r²SCAN+rVV10 run on (111) face of TiN with NH filling all positions of the missing next nitrogen layer, surface N atom (bonded to 3 Ti; accepting an H bond from N; 0.1 Å above the adsorbate-free surface's top heavy atom) beside reacted NF3 (split into F2HN (with H from the slab, with no bond to the surface) and F (on Ti)), adsorbed at an areal density of 1.08/nm² (remark: an idealized termination; other products may be lower) finished: smallest bond length d(N–Ti) = 1.85 Å, longest N–Ti bond = 1.96 Å, H···acceptor distance of the hydrogen bond accepted from N = 1.94 Å